Calculated properties

We ran DFT-HSE06 on the (101) surface plane of Fe₈Sn [I4/mmm] (12.9-Å-thick slab) (remark: doubtful: it includes the strain energy of another functional's geometry) and found that its surface energy is -1.48 J/m².

When the Ni_Al× defect in RuNiGaAl [Pmmm] (pure-element reservoirs, 32-atom supercell) is calculated with DFT-r2SCAN, the defect formation energy is 1.66 eV.

When La₆As₂SbBiP₂ [C2/m] is calculated with BEEF-vdW, the density of states within about 0.4 eV of the Fermi level is 0.153 states/eV per atom.

When the Fᵢ× defect in Mg₅MnS₆ [C2/m] (pure-element reservoirs, 36-atom supercell) is calculated with r2SCAN+rVV10, the defect formation energy is -1.26 eV.

We ran DFT-HSE06 on the (112̄0) surface plane of YScPd₄Sn₂ [R3̄m] (9.3-Å-thick slab) and found that its work function is 3.69 eV.

We ran DFT-HSE06 on the V_Ge× defect (site 3 of 3) in La₂Ir₃RhGe₄ [P4̄m2] (cell size N_atoms = 30) and found that its density of states within about 0.4 eV of the Fermi level is 0.402 states/eV per atom.

When the Ni_Co defect in LaCoC₂ [Amm2] (1 in every 8 substituted) is calculated with PBEsol+DMFT, the largest lasting moment of a d shell in the paramagnet is 0.154 μB and the largest instantaneous moment of a d shell is 1.445 μB.

We ran DFT-PBEsol on the Cu_Zn× defect in Cu₂ZnGaTe₄ [I4̄2m] (pure-element reservoirs, 32-atom supercell) and found that its defect formation energy is 0.76 eV.